DFT results

half-Heusler TiIrAs, at 2 GPa | vdW-DF-C09 | volume: 17 Å³ per atom